According to RPBE//rev-vdW-DF2, the elementary step SiClF₃* → SiF₃* + Cl* over the silicon-terminated (021) facet of C49-phase TiSi₂ (axis convention a < c < b) (remark: not checked against measurements) has an energy of reaction with all species adsorbed separately of -0.60 eV.
At the optB88-vdW//rev-vdW-DF2 level, CHC(CF₃)O(a) → CC(CF₃)O(a) + H(a) on the Rh(211) facet (remark: not checked against measurements) shows an energy of reaction with all species adsorbed separately of -0.54 eV.
According to r2SCAN+rVV10, the reaction Hf(NMe2)4 → Hf(NMe2)3* + NMe2* (Hf(NMe2)4 = tetrakis(dimethylamido)hafnium) at a full inhibitor layer of pyrrole (bound by pyrrole → C4H4N* + ½ H2; 4.0 per nm²), less one molecule per cell, on bare Cu(111) slab (slab cell with a surface area of 1.48 nm²) (remark: not checked against measurements; the inhibitors move aside, over an unknown barrier) has an energy of the adsorbed products relative to the separated reactants of -1.40 eV.
At the rev-vdW-DF2 level, the reaction Ru(cyclo[CCHCHCHCHCH])(chd)* → Ru(chd)* + cyclo[CCHCHCHCHCH]* on Ru/Si-terminated CsCl-type RuSi(110) (chd: 1,3-cyclohexadiene) (remark: this method puts whole depositions too far uphill) shows an energy of reaction with all species adsorbed separately of 0.22 eV.
At the HSE06-D3(BJ)//r2SCAN+rVV10 level, the reaction OH* + EtSH → SEt* + H2O (EtSH = ethanethiol) on OH-terminated amorphous HfO₂ (6.7 OH nm⁻²) (slab cell with a surface area of 1.19 nm²) (remark: not checked against measurements; one patch of a glass that a learned potential made) shows an energy of the adsorbed products relative to the separated reactants of -0.95 eV, a ΔEr for non-interacting reactants going to non-interacting products of -0.12 eV, an annealed-surface reaction energy, separated reactants to separated products of -0.20 eV and a ΔE_des (gaseous product) of 0.83 eV.
According to RPBE//r2SCAN+rVV10, the reaction CH3* + H* → CH4(g) (recombinative desorption) at the two atoms of one dimer (Ge-CH3 and Ge-H) on silicon (001)-2x1 passivated with chlorine except at the sites involved (lateral cell size 2.36 nm²) (remark: not checked against measurements) has an E(separated products) − E(initial state) of 0.55 eV, a reaction energy (to the adsorbed products, before desorption) of 0.65 eV and an energy of desorption of the volatile reaction product of -0.10 eV.
According to optB88-vdW//rev-vdW-DF2, RuO₂(a) → RuO(a) + O(a) on the Ru(0001) facet (remark: this method puts whole depositions too far uphill) has an energy of reaction with all species adsorbed separately of -0.41 eV.
According to optB88-vdW//rev-vdW-DF2, loss of one Cl atom from adsorbed SiCl₃OH to the surface, forming SiCl₂OH* and Cl*, on Si-terminated WSi₂(112) in the tetragonal phase (remark: not checked against measurements) has an energy of reaction with all species adsorbed separately of -1.23 eV.